{"formula": "Fe₂RhSi", "sg": "F4̄3m", "xc": "DFT (r2SCAN)", "largest atom-resolved magnetic moment [μB]": 3.02, "magnetic polarization J [T]": 1.24, "magnitude of the spin polarization at the Fermi level [%]": 32, "ferromagnetic stabilization energy relative to the lowest competing magnetic order [meV per magnetic atom]": 163}